Computed values

| compound | space group | case | functional | remark | result |
|---|---|---|---|---|---|
| (CH₃)₂NNH₂(a) → N(CH₃)₂(a) + NH₂(a), TiN(100), N/Ti termination | - | - | r2SCAN+rVV10//rev-vdW-DF2 | not checked against measurements | energy change of the surface reaction, each species adsorbed on its own -1.60 eV |
| reaction RhCl(NH₂)(g) → Rh(NH₂)(g) + Cl(g) | - | - | ωB97M-V//ωB97X-D3(BJ) | not checked against measurements; a ground state's spin is unsure | 0 K bond dissociation energy 3.37 eV |
| Fe_6 cluster on monolayer WSe₂ | - | lowest form found, unreacted with the surface | rev-vdW-DF2 | the same calculation in r2SCAN+rVV10 missed its lab check; a much lower form may have been missed; rests on an intact structure that is metastable against reacting with the surface | E_frag (4 + 2 atoms, fragments adsorbed) 2.96 eV |
| an antiparallel bilayer of PtSe2 on SnS2 in AbC BaC stacking | - | sites lettered from the bottom, anions in capitals, strained to a common lattice | rev-vdW-DF2 with spin-orbit coupling | not checked against measurements; rough, as the gap is nearly or fully closed | Γ-point valence band edge referenced to the upper vacuum level -5.652 eV; fraction of the VBM probability density in layer 1 from the bottom 0.00 %; fraction of the VBM probability density in layer 2 from the bottom 100 %; CBM at M vs. vacuum (top surface) -5.609 eV; proportion of the conduction-band-edge state localised in layer 1 from the bottom 97 %; proportion of the conduction-band-edge state localised in layer 2 from the bottom 3 % |
| AlN | No. 186 | wurtzite structure, in shear on (10-10) along [0001], other stresses relaxed | r2SCAN | - | length of the most stretched Al–N bond at 17.5% shear strain 1.959 Å; length of the most stretched Al–N bond at 21% shear strain 1.982 Å; length of the most stretched Al–N bond at 24.5% shear strain 2.007 Å |
| bare C54-TiSi2(001) | - | surface Ti atom (bonded to 8 Si, and to N of the adsorbate; level with the adsorbate-free surface's top heavy atom) beside intact adsorbed N2H4, coverage 0.64 per nm² | PBEsol ΔSCF on r2SCAN+rVV10 geometries | its lab check passed, but had no case like this; the thin slab distorts; the surface is metastable, as it has a lower form; its calibration, in a metal, may not carry over | binding energy Eb of the titanium 2p3/2 level with respect to the Fermi energy after calibration to one experimental line 453.95 eV |
| a-InGaZnO (In:Ga:Zn = 1:1:4) | - | O atom (of those within 4 Å) whose 1s level changes most at an O vacancy (charge +2) | r2SCAN with half a core hole | such values missed their lab check; a learned potential made the glass; some sites include a lasting rearrangement of the glass | site-averaged O K-edge XANES onset energy (16 sites, 0.25 Mb cross-section criterion, 1 eV broadening, energy scale aligned with the measured ZnO peak) 531.72 eV; O K-edge XANES onset energy (minimum across 16 sites, 0.25 Mb cross-section criterion, 1 eV broadening, energy scale aligned with the measured ZnO peak) 530.83 eV; 16-site maximum of the O K-shell photoabsorption threshold Eth (0.25 Mb crossing, 1 eV smearing, calibrated to the experimental ZnO peak position) 533.08 eV; 1σ spread in the O K-edge onset energy across 16 sites 0.58 eV; average K-edge X-ray absorption threshold of the 4 oxygen sites bound to 1 In, 1 Ga and 1 Zn, taken where the cross section reaches 0.25 Mb with 1 eV broadening and calibration against the measured peak of ZnO 531.56 eV; O K-edge XAS onset energy averaged over the 3 sites coordinated by 4 Zn (at a cross section of 0.25 Mb, broadened by 1 eV, aligned to the experimental ZnO peak) 531.79 eV |
| Sn replacing Ga near the interface of an amorphous Al₂O₃ layer on amorphous InGa₃Zn₂O₈ | - | 2.2 Å into the amorphous InGa3Zn2O8 from interface 1 | r2SCAN | one site in one model; shallow levels aren't counted | thermodynamically stable charge state for all Fermi levels in the gap of amorphous InGa₃Zn₂O₈ 1 e |